DFT results

r²SCAN+U predicts that Sr2InNpO6 [P21/c] has a quadrupole coupling size (In) of 45.5 MHz and a highest NQR line (In) of 7.27 MHz.